Crystal & Space group & Theory & ΔH_mix relative to HgSe (R3m) and HgTe (R3m) [meV per atom] \\
\hline
Hg3Te2Se & Pm & PET-OMat-S+D3(BJ) (machine-learned potential) & 4.627 \\